SSeSn (space group No. 57) was studied in r²SCANh (remark: doubtful: it includes the strain energy of another functional's geometry), where its configurational energy relative to the ordered Ima2 structure containing 71% unlike pairs equals -3.457 meV/atom.